Calculated properties

## Cu3AgGa2Al2Te8 (space group C2), +0.8% biaxial strain in the (001) plane
r2SCAN meta-GGA results
energy relative to the unstrained cell: 1.106 meV/atom
mean in-plane stress, positive in tension: 0.812 GPa

## CdErCsTe3 (space group No. 63), -0.75% uniaxial strain along [001]
SevenNet-l3i5 (machine-learned potential) results
energy relative to the unstrained cell: 0.256 meV/atom
uniaxial stress, positive in tension: -0.280 GPa

## Ni2PdPt2Fe5 (space group No. 123), -2.4% biaxial strain in the (100) plane
DFT (PBEsol) results
remark: doubtful
energy relative to the unstrained cell: 20.42 meV/atom

## PdSBr (space group C2/m), +1.5% biaxial strain in the (001) plane
rev-vdW-DF2 results
energy relative to the unstrained cell: 2.120 meV/atom
mean in-plane stress, positive in tension: 1.041 GPa

## Ga3In2As2Sb3 (space group No. 160), -0.8% biaxial strain in the (0001) plane
DFT (PBEsol) results
energy relative to the unstrained cell: 1.374 meV/atom
mean in-plane stress, positive in tension: -0.908 GPa

## Mo2ZnMgO8 (space group No. 3), +0.75% shear strain between [010] and [001]
r2SCAN meta-GGA results
energy relative to the unstrained cell: 0.096 meV/atom
shear stress: 0.372 GPa

## TiSn3Se8, sheet, +1.5% uniaxial strain in its plane, at right angles to a shortest lattice vector
PET-OMAD-S (machine-learned potential) results
energy relative to the unstrained cell: 1.462 meV/atom
uniaxial stress, positive in tension: 0.761 N/m

## A15 AlMo3, +1% uniaxial strain along [111]
MACE-MPA-0 (machine-learned potential) results
energy relative to the unstrained cell: 1.041 meV/atom
uniaxial stress, positive in tension: 2.156 GPa